Relaxed structures from a DFT study of these cases:
- an O vacancy with added SH near the interface of amorphous SiO2 on amorphous InGaZnO4
- an O vacancy near the interface of amorphous SiO2 on amorphous InGaZnO4

They can include metastable forms and reference structures, such as a clean host or a free molecule. Learned potentials proposed many of the starting structures, and made any amorphous part.

A periodic cell (Ga20HIn20O149SSi35Zn20, charge +6, net moment 1 μB), relaxed in r2SCAN:
246
Lattice="11 0 0 0 11 0 0 0 26.3236" pbc="T T T"
Si 9.38 10.224 0.068
O 7.704 10.101 0.239
O 4.586 10.331 0.331
Zn 0.546 5.782 0.375
O 6.726 1.935 0.489
O 1.647 7.468 0.525
O 9.918 0.651 0.649
O 4.602 3.759 0.609
Ga 6.254 0.2 0.735
Zn 8.733 2.214 0.676
O 1.966 2.499 0.657
O 1.813 10.395 0.661
In 5.435 5.785 0.888
O 9.649 5.981 0.968
O 10.113 9.085 0.986
O 6.784 7.447 1.299
In 0.876 1.019 1.636
Ga 0.905 8.845 1.723
Zn 2.885 3.865 1.803
In 8.912 7.618 1.887
O 1.08 4.889 2.109
O 9.122 3.15 2.285
Zn 4.302 9.814 2.407
O 5.996 0.012 2.518
O 4.286 5.71 2.613
O 2.477 8.802 2.765
Ga 10.657 3.897 2.862
O 3.267 0.368 3.115
O 6.017 3.145 3.145
O 10.78 7.757 3.115
O 0.456 10.531 3.116
O 0.624 2.339 3.411
Zn 3.422 7.25 3.42
Zn 6.475 7.577 3.41
O 3.385 3.252 3.559
O 8.105 8.728 3.583
In 4.863 1.544 3.713
Zn 7.829 2.895 3.655
Zn 0.691 6.164 3.697
Ga 5.265 4.672 3.826
O 4.896 8.504 3.871
Zn 7.278 10.496 3.9
O 6.841 5.793 3.983
Ga 2.1 10.264 4.028
O 8.408 1.03 4.355
O 10.243 4.94 4.367
In 10.544 0.829 4.621
Ga 2.201 2.523 4.739
O 2.244 6.526 4.806
In 9.758 8.403 4.904
O 5.768 10.992 5.181
O 1.702 0.827 5.34
O 7.269 3.425 5.597
O 4.705 4.996 5.602
O 2.445 9.304 5.574
Zn 4.825 9.184 5.688
O 4.268 2.269 5.801
In 7.857 5.482 5.773
O 10.145 10.164 5.852
O 1.732 3.815 6.024
Ga 2.902 5.214 5.957
Zn 10.728 4.102 6.072
O 10.215 2.215 6.189
O 0.034 7.335 6.269
In 8.113 1.596 6.38
O 8.353 7.492 6.37
Ga 1.805 7.796 6.402
Ga 4.972 0.81 6.662
Ga 5.486 3.587 6.721
O 5.681 8.174 7.211
In 2.002 10.861 7.193
O 9.406 5.078 7.284
O 2.866 6.502 7.34
O 4.107 10.347 7.278
O 6.219 1.851 7.504
O 6.634 4.999 7.628
Ga 9.954 6.9 7.722
Ga 7.428 8.614 7.72
O 7.719 10.574 7.74
Zn 4.967 6.37 7.75
Zn 9.753 10.16 7.753
O 4.185 4.18 8.122
O 1.714 8.846 8.149
Zn 10.652 2.016 8.158
O 8.692 2.265 8.345
O 0.254 0.196 8.385
O 2.814 1.419 8.463
Ga 8.02 4.018 8.546
Ga 2.661 3.218 8.616
O 9.155 8.407 8.625
O 0.815 3.503 8.743
Ga 6.971 0.97 9.082
O 0.253 6.422 9.081
In 4.715 9.491 9.094
In 2.17 7.213 9.398
O 4.265 7.321 9.496
Ga 10.914 4.734 9.741
O 6.691 8.55 9.72
O 5.308 0.378 9.765
O 6.785 3.083 9.789
Zn 1.05 9.888 9.753
O 9.057 4.776 9.926
Zn 5.177 4.086 9.994
O 2.958 9.982 10.421
In 3.4 1.075 10.536
O 3.41 3.272 10.472
O 7.997 0.409 10.568
In 8.484 9.264 10.688
Ga 5.623 7.368 10.77
O 10.472 9.939 10.803
O 6.292 5.693 10.852
O 9.933 2.319 11.34
Ga 8.079 5.551 11.32
In 7.876 2.359 11.395
O 0.682 4.842 11.446
O 1.784 7.747 11.447
Ga 10.605 0.636 11.491
O 1.401 1.121 11.569
O 9.008 7.093 11.71
Zn 2.422 4.06 11.919
O 4.972 8.499 12.061
In 0.149 6.822 12.297
O 6.065 2.376 12.542
O 8.203 4.181 12.549
O 3.74 5.559 12.468
In 2.982 9.268 12.46
Zn 10.391 3.724 12.629
O 3.802 0.749 12.741
O 7.711 9.382 12.698
O 10.09 10.984 13.272
Si 5.177 1.313 13.405
Ga 5.916 9.166 13.533
Zn 8.099 0.078 13.566
In 1.682 1.28 13.633
O 2.632 3.17 13.631
S 3.558 6.462 13.649
Zn 8.602 7.851 13.574
O 10.405 5.413 13.703
O 10.52 8.301 13.665
O 6.114 0.059 13.791
O 1.477 10.151 13.79
O 1.99 6.406 14.039
O 10.964 2.497 14.126
Si 10.895 9.804 14.098
O 8.291 1.895 14.243
In 6.965 3.567 14.182
O 6.764 7.733 14.418
O 4.169 9.251 14.434
O 4.894 2.381 14.702
H 1.811 5.834 14.822
Si 3.432 3.102 15.049
Si 9.65 2.361 15.063
O 6.284 5.191 15.079
Si 9.86 5.335 15.215
O 8.672 6.443 15.395
O 9.134 3.88 15.459
Si 7.01 6.55 15.522
O 3.368 4.62 15.637
O 10.406 9.954 15.632
O 2.588 1.929 15.856
Si 4.155 9.586 16.049
O 0.134 5.466 16.179
O 9.921 1.427 16.32
O 5.492 10.436 16.358
O 2.838 10.442 16.463
O 8.024 10.653 16.58
Si 9.625 10.872 16.72
O 4.249 8.241 16.921
O 6.592 7.015 16.99
Si 2.655 0.881 17.191
Si 3.559 4.762 17.297
Si 6.63 0.007 17.35
O 4.492 3.455 17.392
O 6.406 1.616 17.527
O 2.038 4.701 17.824
Si 0.546 5.354 17.755
Si 5.233 7.318 17.831
O 1.292 1.069 17.986
O 4.366 5.96 17.958
O 3.905 1.145 18.172
O 10.157 10.603 18.198
Si 5.1 2.244 18.266
O 0.562 6.883 18.262
O 10.491 4.428 18.535
O 6.557 10.373 18.822
Si 0.085 0.669 19.013
O 5.728 7.94 19.235
O 10.142 1.939 19.329
O 2.598 7.981 19.58
O 5.428 2.821 19.72
Si 1.121 7.323 19.713
Si 10.317 3.46 19.837
Si 5.851 9.431 19.929
O 4.313 9.818 20.26
O 0.683 10.997 20.33
O 3.158 4.036 20.39
O 0.155 8.398 20.432
O 1.26 5.971 20.575
O 0.667 3.462 20.719
O 9.048 3.976 20.717
Si 4.691 3.761 20.819
Si 3.337 8.675 20.857
O 5.384 5.222 20.97
Si 1.786 4.544 21.09
O 6.611 9.563 21.337
Si 0.694 9.688 21.275
O 4.11 7.523 21.703
O 2.205 9.373 21.771
Si 5.102 6.326 22.127
O 4.748 2.975 22.22
Si 8.723 3.916 22.301
O 6.527 6.964 22.509
O 7.371 3.091 22.595
O 10.794 9.941 22.565
O 1.999 4.702 22.677
O 5.988 0.785 22.779
Si 6.692 10.329 22.783
O 10.038 3.294 23.003
O 8.959 8.079 22.951
O 8.275 10.64 22.969
Si 5.991 2.364 23.051
O 8.575 5.396 23.052
Si 7.928 6.889 23.266
Si 9.44 9.599 23.324
O 4.453 5.529 23.413
Si 2.98 5.023 23.898
O 6.1 9.457 24.004
Si 10.537 3.351 24.535
O 5.689 2.706 24.61
O 0.717 2.259 24.721
O 2.967 3.662 24.8
O 2.429 6.288 24.78
O 7.666 6.928 24.898
O 9.752 9.797 24.902
O 2.982 0.902 25.147
O 10.905 4.856 25.082
O 2.896 9.066 25.074
Si 2.207 2.342 25.355
O 9.149 3.104 25.387
In 8.736 5.214 25.626
Si 2.843 7.556 25.7
In 6.318 8.409 25.694
Si 3.059 10.461 25.906
Si 5.899 3.196 26.118
O 4.419 7.318 26.186
O 6.848 4.538 26.258

A periodic cell (Ga20HIn20O149SSi35Zn20, charge +6, net moment 1 μB), relaxed in r2SCAN:
246
Lattice="11 0 0 0 11 0 0 0 26.3236" pbc="T T T"
Si 9.374 10.227 0.069
O 7.699 10.106 0.238
O 4.579 10.343 0.331
Zn 0.557 5.793 0.362
O 6.716 1.943 0.463
O 1.651 7.48 0.522
O 9.906 0.66 0.64
O 1.968 2.5 0.646
O 4.603 3.775 0.596
Ga 6.247 0.209 0.723
Zn 8.722 2.224 0.659
O 1.811 10.403 0.653
In 5.437 5.794 0.886
O 9.661 5.984 0.968
O 10.11 9.095 0.993
O 6.793 7.45 1.298
In 0.859 1.029 1.613
Ga 0.908 8.857 1.721
Zn 2.887 3.865 1.788
In 8.923 7.617 1.892
O 1.091 4.897 2.094
O 9.116 3.172 2.26
Zn 4.304 9.825 2.404
O 6 0.021 2.509
O 4.299 5.733 2.618
Ga 10.654 3.914 2.836
O 2.485 8.812 2.76
O 3.28 0.373 3.126
O 6.016 3.161 3.131
O 10.788 7.765 3.119
O 0.456 10.541 3.094
O 0.616 2.35 3.386
Zn 3.424 7.263 3.43
Zn 6.475 7.577 3.397
O 3.386 3.263 3.547
Zn 7.831 2.914 3.639
O 8.108 8.721 3.588
In 4.873 1.554 3.708
Zn 0.704 6.169 3.684
Ga 5.266 4.683 3.827
O 4.903 8.516 3.878
Zn 7.301 10.502 3.871
O 6.842 5.801 3.999
Ga 2.094 10.275 4.018
O 8.41 1.049 4.317
O 10.251 4.95 4.346
In 10.538 0.836 4.601
Ga 2.187 2.532 4.709
O 2.247 6.53 4.811
In 9.759 8.395 4.913
O 5.814 0.013 5.183
O 1.686 0.844 5.32
O 7.256 3.422 5.588
O 4.699 4.995 5.602
O 2.354 9.318 5.572
Zn 4.92 9.188 5.683
O 4.263 2.264 5.788
In 7.848 5.482 5.791
O 10.101 10.18 5.831
O 1.722 3.811 6.01
Zn 10.715 4.104 6.05
Ga 2.895 5.206 5.958
O 10.194 2.219 6.168
O 0.031 7.341 6.286
In 8.091 1.579 6.352
O 8.36 7.488 6.412
Ga 1.805 7.788 6.404
Ga 4.965 0.808 6.654
Ga 5.477 3.577 6.709
O 5.696 8.167 7.222
O 4.105 10.322 7.223
In 1.991 10.853 7.162
O 9.408 5.07 7.276
O 2.865 6.492 7.344
O 6.205 1.847 7.503
O 6.617 4.981 7.626
Zn 4.971 6.367 7.747
Ga 9.939 6.902 7.728
Zn 9.74 10.162 7.736
O 7.711 10.573 7.728
Ga 7.435 8.617 7.772
Zn 10.632 2.004 8.124
O 4.166 4.152 8.114
O 1.748 8.839 8.171
O 8.671 2.243 8.326
O 0.248 0.188 8.354
O 2.82 1.363 8.466
Ga 7.987 3.984 8.548
Ga 2.658 3.162 8.602
O 0.812 3.463 8.75
O 9.181 8.429 8.656
Ga 6.978 0.945 9.064
O 0.241 6.406 9.085
In 4.669 9.476 9.06
In 2.163 7.184 9.398
O 4.26 7.35 9.485
O 5.304 0.337 9.733
Ga 10.875 4.708 9.705
O 6.713 8.582 9.723
Zn 1.039 9.894 9.726
O 6.769 3.052 9.799
O 9.024 4.772 9.897
Zn 5.159 4.055 9.967
O 3.404 3.208 10.455
O 2.907 9.986 10.487
O 7.979 0.39 10.559
In 3.453 1.032 10.562
O 6.288 5.719 10.728
Ga 5.638 7.406 10.748
In 8.512 9.292 10.739
O 10.52 10.018 10.842
O 9.88 2.341 11.346
Ga 8.047 5.556 11.281
In 7.832 2.318 11.427
O 0.599 4.776 11.421
O 1.823 7.656 11.47
Ga 10.639 0.708 11.553
O 1.405 1.413 11.661
O 9.005 7.085 11.686
Zn 2.036 3.502 11.794
O 4.977 8.5 12.062
In 0.137 6.783 12.257
O 6.038 2.272 12.535
O 8.127 4.207 12.538
In 2.988 9.181 12.521
S 3.78 5.662 12.551
Zn 10.277 3.745 12.666
O 3.778 0.686 12.781
O 7.737 9.367 12.766
O 4.881 4.826 13.074
O 10.067 10.994 13.287
Si 5.16 1.24 13.436
O 2.611 3.151 13.647
Zn 8.61 7.791 13.584
O 10.539 8.288 13.625
Ga 5.92 9.087 13.568
Zn 8.071 0.086 13.663
O 10.437 5.432 13.707
O 2.943 6.305 13.74
In 1.665 1.256 13.781
O 1.451 10.148 13.764
O 6.091 10.991 13.845
O 10.916 2.483 14.117
In 6.801 3.634 14.117
Si 10.869 9.79 14.082
O 8.232 1.96 14.238
O 6.722 7.561 14.335
O 4.159 9.159 14.46
H 3.062 5.718 14.583
O 4.882 2.341 14.712
Si 3.44 3.107 15.044
Si 9.598 2.396 15.066
Si 9.9 5.369 15.232
O 6.436 5.076 15.425
O 8.72 6.504 15.387
O 9.184 3.922 15.483
O 3.412 4.659 15.596
Si 7.055 6.536 15.577
O 10.386 9.936 15.621
O 2.571 1.94 15.865
Si 4.128 9.541 16.064
O 0.147 5.542 16.2
O 9.877 1.42 16.296
O 2.824 10.449 16.427
O 5.468 10.388 16.374
O 7.998 10.638 16.549
Si 9.6 10.867 16.702
O 6.632 7.198 16.972
O 4.194 8.239 17.002
Si 2.646 0.872 17.192
O 4.426 3.414 17.326
Si 3.599 4.797 17.27
Si 6.61 10.987 17.341
O 6.378 1.596 17.505
O 2.089 4.8 17.808
Si 0.575 5.412 17.752
Si 5.266 7.348 17.844
O 4.504 5.922 17.93
O 1.273 1.051 17.968
O 3.891 1.13 18.178
Si 5.079 2.244 18.234
O 10.124 10.613 18.187
O 0.556 6.926 18.298
O 10.553 4.444 18.532
O 6.567 10.368 18.822
Si 0.062 0.673 18.999
O 10.142 1.959 19.311
O 5.738 7.939 19.271
O 2.6 7.982 19.622
O 5.417 2.879 19.661
Si 10.342 3.477 19.823
Si 1.116 7.339 19.75
Si 5.862 9.439 19.942
O 0.663 0.009 20.319
O 4.325 9.83 20.271
O 3.159 4.072 20.379
O 0.158 8.415 20.476
O 1.237 5.978 20.602
O 0.682 3.455 20.722
O 9.072 4.003 20.699
Si 4.695 3.797 20.79
Si 3.343 8.699 20.881
O 5.384 5.257 20.964
Si 1.785 4.553 21.094
O 6.625 9.582 21.348
Si 0.697 9.72 21.289
O 4.11 7.553 21.743
O 2.214 9.423 21.781
Si 5.106 6.347 22.135
O 4.766 2.99 22.178
Si 8.738 3.938 22.28
O 6.532 6.982 22.52
O 7.384 3.113 22.569
O 10.8 9.983 22.581
O 2.007 4.703 22.681
O 5.996 0.808 22.776
Si 6.698 10.352 22.791
O 8.966 8.102 22.939
Si 6.002 2.39 23.027
O 10.046 3.31 22.99
O 8.588 5.416 23.035
O 8.28 10.663 22.988
Si 7.942 6.906 23.258
Si 9.446 9.618 23.327
O 4.463 5.534 23.415
Si 2.99 5.026 23.899
O 6.099 9.485 24.015
Si 10.54 3.362 24.522
O 5.694 2.747 24.583
O 0.716 2.267 24.712
O 2.974 3.662 24.796
O 2.439 6.288 24.788
O 7.688 6.943 24.893
O 9.753 9.789 24.909
O 2.98 0.905 25.133
O 10.908 4.865 25.075
O 2.899 9.072 25.068
Si 2.208 2.345 25.343
O 9.15 3.115 25.372
In 8.743 5.224 25.623
Si 2.85 7.564 25.698
In 6.33 8.413 25.688
Si 3.058 10.468 25.898
Si 5.898 3.213 26.098
O 4.427 7.331 26.185
O 6.853 4.55 26.254

A periodic cell (Ga20HIn20O149SSi35Zn20, charge +5), relaxed in r2SCAN:
246
Lattice="11 0 0 0 11 0 0 0 26.3236" pbc="T T T"
Si 9.414 10.207 0.076
O 7.735 10.083 0.23
O 4.614 10.301 0.322
Zn 0.548 5.748 0.402
O 6.763 1.903 0.513
O 1.647 7.441 0.535
O 4.629 3.721 0.627
Ga 6.283 0.169 0.75
O 9.962 0.624 0.666
Zn 8.778 2.184 0.696
O 1.989 2.471 0.668
O 1.842 10.365 0.671
In 5.445 5.761 0.89
O 9.649 5.967 0.956
O 10.126 9.056 0.992
O 6.783 7.428 1.287
In 0.941 0.977 1.684
Zn 2.89 3.844 1.831
Ga 0.905 8.804 1.756
In 8.908 7.594 1.878
O 1.079 4.839 2.118
O 9.142 3.107 2.312
Zn 4.305 9.758 2.401
O 6.003 10.949 2.523
O 4.266 5.644 2.592
O 2.489 8.753 2.771
Ga 10.693 3.816 2.9
O 3.261 0.322 3.106
O 6.031 3.06 3.135
O 10.781 7.705 3.105
O 0.477 10.461 3.137
O 0.656 2.265 3.44
Zn 3.435 7.196 3.421
Zn 6.483 7.516 3.43
O 3.398 3.196 3.571
O 8.103 8.679 3.579
In 4.877 1.468 3.72
Zn 7.842 2.827 3.673
Zn 0.677 6.115 3.727
Ga 5.247 4.582 3.792
O 4.908 8.455 3.848
O 6.832 5.714 3.935
Zn 7.264 10.434 3.929
Ga 2.125 10.21 4.056
O 8.413 0.955 4.365
O 10.268 4.864 4.388
In 10.563 0.769 4.649
Ga 2.302 2.433 4.835
O 2.26 6.457 4.788
In 9.764 8.364 4.896
O 5.736 10.94 5.199
O 1.719 0.738 5.381
O 7.265 3.352 5.593
O 4.71 4.907 5.562
O 2.541 9.232 5.573
In 7.839 5.424 5.741
Zn 4.803 9.112 5.7
O 4.211 2.175 5.793
O 10.156 10.106 5.874
Ga 2.921 5.16 5.952
O 1.759 3.75 6.069
Zn 10.739 4.021 6.096
O 10.202 2.143 6.204
O 0.056 7.268 6.211
O 8.394 7.414 6.33
In 8.098 1.503 6.396
Ga 1.815 7.753 6.391
Ga 4.927 0.738 6.703
Ga 5.479 3.538 6.715
O 5.761 8.054 7.069
O 9.377 4.999 7.248
O 2.9 6.462 7.305
In 2.008 10.773 7.265
O 4.137 10.251 7.368
O 6.18 1.818 7.483
O 6.617 4.963 7.595
Zn 5 6.372 7.739
Ga 9.934 6.842 7.652
Ga 7.414 8.577 7.716
Zn 9.775 10.09 7.795
O 7.726 10.552 7.755
O 4.162 4.139 8.073
O 1.671 8.78 8.12
Zn 10.624 1.923 8.175
O 8.661 2.23 8.346
O 0.267 0.131 8.424
O 2.841 1.393 8.422
Ga 8.016 4.003 8.505
Ga 2.625 3.187 8.563
O 9.131 8.335 8.595
O 0.775 3.425 8.726
O 0.256 6.301 8.932
Ga 6.942 1.036 9.111
In 2.161 7.099 9.319
In 4.719 9.531 9.263
O 4.243 7.353 9.442
Ga 10.876 4.676 9.702
O 6.639 8.509 9.694
O 5.283 0.454 9.806
O 6.765 3.079 9.757
O 9.015 4.796 9.89
Zn 1.007 9.672 9.871
Zn 5.139 4.055 9.964
O 3.365 3.288 10.427
In 3.338 1.1 10.538
O 2.951 10.003 10.488
O 7.93 0.462 10.614
In 8.377 9.296 10.677
O 10.331 10.012 10.725
O 6.239 5.655 10.824
Ga 5.481 7.289 10.828
O 1.418 7.958 11.103
O 9.92 2.384 11.292
Ga 8.031 5.581 11.276
Ga 10.568 0.684 11.417
In 7.866 2.429 11.398
O 0.643 4.88 11.389
O 1.36 1.161 11.512
O 8.916 7.138 11.685
Zn 2.489 4.237 11.867
O 3.463 5.998 11.934
O 5.021 8.611 11.994
In 0.03 6.87 12.16
O 6.058 2.51 12.538
O 8.226 4.249 12.536
In 2.959 9.208 12.502
Zn 10.414 3.788 12.602
O 3.785 0.896 12.73
O 7.717 9.428 12.705
O 10.089 0.055 13.219
S 2.859 6.747 13.2
Si 5.18 1.413 13.377
Zn 8.104 0.153 13.488
In 1.705 1.367 13.548
Ga 5.923 9.228 13.515
O 2.651 3.303 13.588
Zn 8.616 7.916 13.589
O 10.544 8.367 13.593
O 6.132 0.158 13.698
O 10.453 5.497 13.679
O 1.474 10.242 13.767
Si 10.894 9.876 14.041
O 10.986 2.556 14.081
O 8.309 1.951 14.224
In 7.001 3.642 14.183
O 3.999 6.705 14.296
O 6.796 7.825 14.45
O 4.232 9.428 14.426
O 4.899 2.448 14.7
H 3.893 5.87 14.837
Si 9.678 2.419 15.024
Si 3.438 3.181 15
O 6.329 5.244 15.114
Si 9.9 5.405 15.188
O 9.163 3.942 15.407
O 8.7 6.507 15.373
Si 7.036 6.622 15.525
O 10.375 10.001 15.572
O 3.477 4.658 15.671
O 2.595 2.06 15.86
Si 4.218 9.739 16.028
O 0.115 5.506 16.208
O 9.965 1.487 16.285
O 5.531 10.633 16.33
O 2.877 10.566 16.442
O 8.056 10.736 16.627
Si 9.659 10.934 16.688
O 6.615 7.064 17.003
O 4.346 8.439 16.957
Si 2.69 0.998 17.174
Si 3.59 4.834 17.334
Si 6.661 0.113 17.371
O 4.602 3.616 17.544
O 6.476 1.719 17.595
O 2.06 4.708 17.821
Si 0.568 5.372 17.751
Si 5.258 7.424 17.822
O 4.301 6.126 17.918
O 1.341 1.164 18.002
O 10.24 10.642 18.146
O 3.944 1.259 18.151
Si 5.155 2.328 18.32
O 0.605 6.892 18.288
O 10.524 4.449 18.559
O 6.534 10.433 18.822
Si 0.135 0.703 18.996
O 10.166 1.95 19.34
O 5.757 7.985 19.256
O 2.626 8.011 19.612
Si 1.158 7.333 19.734
O 5.466 2.788 19.822
Si 10.337 3.473 19.846
Si 5.867 9.477 19.939
O 0.72 0.002 20.307
O 4.334 9.852 20.312
O 3.173 4.018 20.41
O 0.18 8.402 20.448
O 1.309 5.987 20.607
O 0.675 3.478 20.745
O 9.06 3.976 20.727
Si 4.7 3.758 20.867
Si 3.358 8.702 20.892
O 5.375 5.231 20.994
Si 1.807 4.547 21.107
O 6.653 9.593 21.337
Si 0.709 9.707 21.271
O 4.125 7.547 21.741
O 2.214 9.397 21.797
Si 5.112 6.34 22.149
O 4.747 3.001 22.287
Si 8.736 3.912 22.31
O 6.55 6.967 22.509
O 10.784 9.976 22.542
O 7.378 3.098 22.608
O 2.028 4.687 22.695
O 5.996 0.789 22.782
Si 6.702 10.333 22.797
O 10.044 3.28 23.015
O 8.977 8.084 22.962
O 8.279 10.645 23.024
Si 6.004 2.363 23.077
O 8.595 5.396 23.058
Si 7.946 6.891 23.273
Si 9.458 9.605 23.337
O 4.473 5.545 23.442
Si 3.004 5.009 23.919
O 6.094 9.447 24.001
Si 10.555 3.332 24.544
O 5.725 2.673 24.642
O 0.744 2.249 24.72
O 2.994 3.645 24.818
O 2.433 6.267 24.794
O 7.674 6.92 24.901
O 9.804 9.788 24.909
O 10.918 4.838 25.087
O 2.905 9.041 25.079
O 2.999 0.88 25.152
Si 2.23 2.323 25.369
O 9.171 3.077 25.4
In 8.746 5.193 25.62
Si 2.843 7.534 25.715
In 6.313 8.397 25.695
Si 3.078 10.437 25.91
Si 5.931 3.164 26.15
O 4.42 7.295 26.196
O 6.871 4.514 26.274

A periodic cell (Ga20HIn20O149SSi35Zn20, charge +5), relaxed in r2SCAN:
246
Lattice="11 0 0 0 11 0 0 0 26.3236" pbc="T T T"
Si 9.404 10.21 0.078
O 7.726 10.087 0.235
O 4.598 10.312 0.327
Zn 0.547 5.758 0.395
O 6.75 1.908 0.514
O 1.642 7.452 0.54
O 4.619 3.732 0.62
Ga 6.271 0.172 0.745
O 9.95 0.63 0.663
Zn 8.765 2.189 0.686
O 1.977 2.479 0.66
O 1.831 10.374 0.671
In 5.437 5.769 0.89
O 9.65 5.972 0.963
O 10.118 9.063 0.998
O 6.779 7.435 1.293
In 0.921 0.989 1.671
Zn 2.883 3.847 1.82
Ga 0.9 8.817 1.755
In 8.905 7.598 1.885
O 1.077 4.85 2.115
O 9.136 3.118 2.299
Zn 4.297 9.768 2.407
O 5.995 10.953 2.522
O 4.266 5.663 2.597
O 2.487 8.764 2.772
Ga 10.685 3.831 2.89
O 3.259 0.332 3.113
O 6.025 3.074 3.129
O 10.776 7.718 3.116
O 0.468 10.474 3.129
O 0.647 2.278 3.429
Zn 3.426 7.207 3.431
Zn 6.474 7.525 3.426
O 3.395 3.207 3.56
O 8.097 8.685 3.585
In 4.875 1.479 3.717
Zn 7.837 2.841 3.659
Zn 0.675 6.123 3.719
Ga 5.243 4.595 3.792
O 6.83 5.726 3.939
O 4.901 8.462 3.87
Zn 7.259 10.442 3.924
Ga 2.113 10.223 4.053
O 8.408 0.966 4.348
O 10.258 4.877 4.382
In 10.555 0.78 4.64
Ga 2.289 2.447 4.814
O 2.247 6.47 4.798
In 9.755 8.373 4.905
O 5.739 10.956 5.2
O 1.706 0.755 5.371
O 7.257 3.364 5.584
O 4.705 4.923 5.561
O 2.49 9.242 5.574
In 7.84 5.429 5.74
Zn 4.803 9.125 5.708
O 4.205 2.193 5.785
O 10.146 10.12 5.875
Ga 2.917 5.168 5.955
O 1.752 3.762 6.052
Zn 10.736 4.034 6.091
O 10.192 2.157 6.19
O 0.035 7.281 6.234
O 8.361 7.433 6.339
In 8.088 1.515 6.376
Ga 1.8 7.756 6.398
Ga 4.91 0.755 6.699
Ga 5.472 3.545 6.708
O 9.375 5.013 7.245
O 5.711 8.093 7.159
O 2.888 6.468 7.315
O 4.107 10.261 7.326
In 1.983 10.78 7.252
O 6.177 1.822 7.472
O 6.611 4.969 7.593
Ga 9.924 6.844 7.676
Ga 7.414 8.582 7.713
O 7.719 10.547 7.737
Zn 4.991 6.349 7.775
Zn 9.771 10.098 7.8
O 4.156 4.146 8.07
O 1.685 8.783 8.138
Zn 10.615 1.926 8.16
O 8.652 2.224 8.331
O 0.259 0.138 8.427
O 2.845 1.388 8.411
Ga 7.992 3.988 8.509
Ga 2.625 3.18 8.551
O 9.123 8.344 8.605
O 0.773 3.433 8.691
O 0.235 6.317 8.974
Ga 6.947 0.99 9.08
In 4.698 9.488 9.194
In 2.156 7.093 9.328
O 4.243 7.291 9.5
O 6.753 3.069 9.749
Ga 10.854 4.657 9.685
O 6.644 8.519 9.725
O 5.285 0.407 9.752
O 8.996 4.791 9.876
Zn 1.054 9.665 9.896
Zn 5.141 4.058 9.988
O 3.372 3.267 10.41
In 3.364 1.075 10.528
O 2.98 9.99 10.489
O 7.937 0.424 10.581
In 8.414 9.274 10.692
O 10.375 9.989 10.735
Ga 5.556 7.335 10.828
O 6.228 5.659 10.853
O 1.533 7.937 11.164
O 9.897 2.35 11.271
Ga 8.029 5.555 11.287
Ga 10.59 0.673 11.414
In 7.842 2.382 11.385
O 0.604 4.806 11.369
O 1.374 1.188 11.517
O 8.927 7.113 11.677
Zn 2.398 4.056 11.847
O 4.98 8.53 12.071
In 0.051 6.847 12.159
O 6.034 2.499 12.504
O 8.205 4.203 12.522
O 3.332 5.711 12.475
In 2.983 9.224 12.546
Zn 10.351 3.758 12.597
O 3.797 0.858 12.707
O 7.727 9.397 12.707
O 10.094 0.043 13.213
Si 5.186 1.387 13.355
S 2.293 6.315 13.427
Zn 8.13 0.135 13.501
Ga 5.94 9.227 13.528
In 1.679 1.34 13.579
O 2.63 3.216 13.627
Zn 8.616 7.88 13.601
O 10.53 8.36 13.579
O 6.177 0.16 13.661
O 10.37 5.46 13.673
O 1.466 10.248 13.775
O 2.769 7.632 13.964
Si 10.891 9.857 14.042
O 10.958 2.552 14.081
O 8.295 1.944 14.246
In 6.968 3.619 14.177
O 4.295 9.544 14.439
H 2.383 5.548 14.545
O 6.785 7.818 14.471
O 4.922 2.414 14.688
Si 9.663 2.416 15.045
Si 3.469 3.15 15.019
O 6.332 5.245 15.085
Si 9.874 5.385 15.198
O 8.699 6.508 15.394
O 9.146 3.928 15.456
Si 7.033 6.608 15.536
O 3.526 4.64 15.641
O 10.367 9.986 15.57
O 2.636 2.046 15.906
Si 4.256 9.771 16.047
O 0.129 5.504 16.177
O 9.987 1.476 16.29
O 5.554 10.678 16.371
O 2.905 10.561 16.502
O 8.076 10.738 16.663
Si 9.678 10.925 16.7
O 4.403 8.438 16.921
O 6.637 7.027 17.027
Si 2.726 1.001 17.22
Si 3.622 4.847 17.289
Si 6.689 0.138 17.409
O 4.638 3.634 17.544
O 6.518 1.745 17.631
Si 0.593 5.376 17.726
O 2.086 4.722 17.779
Si 5.276 7.421 17.821
O 4.303 6.137 17.918
O 1.375 1.177 18.044
O 10.281 10.638 18.149
O 3.981 1.279 18.193
Si 5.186 2.356 18.336
O 0.617 6.897 18.267
O 10.549 4.454 18.538
O 6.558 10.453 18.858
Si 0.151 0.714 19.008
O 10.171 1.959 19.331
O 5.762 8 19.254
O 2.629 8.025 19.602
Si 1.162 7.344 19.714
O 5.491 2.825 19.837
Si 10.346 3.485 19.829
Si 5.87 9.485 19.949
O 0.709 0.02 20.334
O 4.335 9.862 20.313
O 3.178 4.034 20.413
O 0.182 8.412 20.43
O 1.311 6 20.593
O 0.679 3.49 20.738
O 9.068 3.99 20.71
Si 4.704 3.781 20.873
Si 3.355 8.714 20.887
O 5.377 5.253 21.008
Si 1.808 4.562 21.1
Si 0.705 9.709 21.272
O 6.642 9.589 21.357
O 4.118 7.561 21.744
O 2.21 9.401 21.796
Si 5.103 6.359 22.16
O 4.744 3.019 22.292
Si 8.736 3.923 22.291
O 6.535 6.987 22.535
O 10.783 9.963 22.549
O 7.379 3.106 22.592
O 2.018 4.708 22.691
O 5.995 0.802 22.782
Si 6.697 10.345 22.806
O 10.04 3.292 23.005
O 8.588 5.404 23.044
O 8.97 8.088 22.965
O 8.277 10.651 23.03
Si 6.005 2.378 23.071
Si 7.942 6.894 23.275
Si 9.453 9.607 23.339
O 4.461 5.562 23.451
Si 2.993 5.018 23.918
O 6.086 9.475 24.023
Si 10.544 3.338 24.535
O 5.734 2.692 24.638
O 0.732 2.254 24.714
O 2.984 3.649 24.809
O 2.421 6.267 24.808
O 7.678 6.92 24.907
O 9.796 9.787 24.914
O 2.988 0.884 25.148
O 10.907 4.842 25.087
O 2.896 9.047 25.081
Si 2.219 2.328 25.36
O 9.159 3.082 25.39
In 8.743 5.196 25.628
Si 2.837 7.541 25.718
In 6.315 8.397 25.694
Si 3.068 10.444 25.91
Si 5.926 3.173 26.15
O 4.416 7.305 26.196
O 6.869 4.519 26.29
